{"compound": "LaFeSi2(100) slab", "space_group": "Cmcm, No. 63", "system": "8.2 Å thin film", "method": "BEEF-vdW", "work function φ [eV]": 3.8}
{"compound": "NbGe", "system": "(001) film, about 10 Å thick, with Ta for the outermost Nb", "method": "PBEsol", "nearest-neighbor distance averaged over all atoms [Å]": 2.628, "geometric thickness (center to center of the outermost atoms) [Å]": 8.581, "nearest-neighbor distance between a substituted site and the rest of the film [Å]": 2.600}
{"compound": "In2AlPSb2(100) slab", "space_group": "I-4m2, No. 119", "system": "4.4 Å thin film", "method": "HISS+SOC", "valence band maximum below the vacuum level [eV]": 5.4}
{"compound": "ordered Hf0.5Ti1.5NiSi2", "space_group": "Amm2, No. 38", "method": "MACE-MPA-0 (machine-learned potential)", "bulk modulus [GPa]": 162}
{"compound": "BeZnSn2As4", "space_group": "I-42m", "system": "neutral Zn vacancy, 32-atom cell", "method": "r2SCAN", "mean outward NN displacement Δr around the defect [Å]": -0.073, "displacement d_max of the most displaced host atom [Å]": 0.094}
{"compound": "Y2AgSe(001) slab", "space_group": "Cmcm, No. 63", "system": "4.1 Å thin film", "method": "r2SCAN", "N(E) within ~0.2 eV of EF [states/eV per atom]": 0.746}
{"compound": "Li2TiF6", "space_group": "P-31m", "system": "O substituting for F, 16.7% O", "method": "DSH", "remark": "doubtful", "calculated largest spacing between adjacent energy levels near the Fermi level [eV]": 7.112}
{"compound": "BiSb2Te3", "space_group": "P-3m1, No. 164", "system": "P_{Te} defect (next to 3 Sb), site fraction 1/18", "method": "HSE06+D3(BJ)", "calculated electronic gap between occupied and empty levels [eV]": 0.000, "calculated largest spacing between adjacent energy levels near the Fermi level [eV]": 0.210}
{"compound": "MgPt5As", "space_group": "P4/mmm, No. 123", "system": "Ag_{Mg} defect, site fraction 1/4", "method": "PBEsol", "ΔE_sub [eV]": 2.9}
{"compound": "Sn3SeTe2(11-20) slab", "space_group": "P-3m1, No. 164", "system": "8.7 Å thin film", "method": "HSE06", "calculated smallest valence-to-conduction band gap at the same k-point [eV]": 1.157}
{"compound": "Ag5Al6(100) slab", "space_group": "C2/m, No. 12", "system": "9.3 Å thin film", "method": "HISS", "calculated electronic band gap [eV]": 0.0}
{"compound": "LaTl5S4", "space_group": "P-1, No. 2", "system": "neutral Li_{i} defect, 30-atom host supercell, chemical potentials taken from the elemental phases", "method": "MACE-MPA-0 (machine-learned potential)", "formation energy E_f [eV]": -0.7}
{"compound": "Ta2PtNiCu2Al2", "space_group": "P-4m2, No. 115", "method": "HSEsol", "N(E) within ~0.4 eV of EF [states/eV per atom]": 0.290}
{"compound": "La3GeN(100) slab", "space_group": "P4/mbm, No. 127", "system": "7.0 Å thin film", "method": "r²SCAN-L", "remark": "doubtful: it includes the strain energy of another functional's geometry", "surface energy γ [J/m2]": 0.7}
{"compound": "HfPtPdCu(100) slab", "space_group": "I-4m2, No. 119", "system": "9.9 Å thin film", "method": "PBEsol", "surface energy γ [J/m2]": 2.4}
{"compound": "ScNbO4", "space_group": "C2/c", "method": "PBEsol", "me* [mₑ]": 1.40}
{"compound": "NbIr3", "space_group": "Pm-3m, No. 221", "method": "MS-B86bl", "N(E) within ~0.4 eV of EF [states/eV per atom]": 0.416}
{"compound": "Li2O", "space_group": "Pnma", "system": "(010) surface, 4.6 Å film", "method": "HSE12s", "electron affinity [eV]": 1.1}
{"compound": "Co2CuAl3(110) slab", "space_group": "P4/mmm, No. 123", "system": "8.0 Å thin film", "method": "MACE-MPA-0 (machine-learned potential)", "surface energy γ [J/m2]": 1.7}
{"compound": "TaMoSe4", "space_group": "Pmma, No. 51", "system": "2D form, 1 monolayer", "method": "vdW-DF2", "work function φ [eV]": 5.9}
{"compound": "TiSn4S5Se5", "space_group": "Cm, No. 8", "method": "PET-OMAD-S+D3(BJ) (machine-learned potential)", "remark": "doubtful: it relaxed to a cell whose proportions differ from the given one's by over 8%", "mean atomic volume [Å3/atom]": 22}
{"compound": "Sr2ScTiO6", "space_group": "Fm-3m, No. 225", "method": "MACE-MPA-0 (machine-learned potential)", "heat of formation [eV per atom]": -3.1}
{"compound": "IrPd3", "space_group": "I4/mmm", "system": "neutral Pd-on-Ir antisite, 32-atom cell", "method": "PBEsol", "N(E) within ~0.4 eV of EF [states/eV per atom]": 1.461}
{"compound": "Ra2MgSb2", "space_group": "Ibam, No. 72", "system": "neutral Sb_{i} defect, supercell of 30 atoms", "method": "HISS", "net spin magnetisation per cell [μ_B]": 1, "max. atomic spin moment ms [μ_B]": 0.365}